Simulation summary

r2SCAN meta-GGA gives Ba3Cr2Se6 [R-3c] (remark: with a gain too small to trust) a twist rate of the spin spiral of 271 ° per nm, a modulation period of the spiral spin structure of 13 angstrom and a spin-spiral turn angle between the closest neighbors that turn, measured from collinear alignment of 60 degrees.